formula & case & theory & remark & quadrupole coupling C_Q of ⁷¹Ga [MHz] \\
\hline
amorphous InGaZnO4 of low density (5.53 g/cm³) & Ga atom (bonded to 4 O; 3.69 Å from the defect) at an O vacancy (charge +2; the missing O was bonded to 2 Ga and 1 Zn; nearest metals Ga at 1.8 Å, Zn at 2.0 Å, Ga at 2.1 Å, Ga at 3.3 Å and Ga at 3.7 Å) & HSE06 on r²SCAN geometries & such values missed their lab check; a learned potential made the glass & 27.3 \\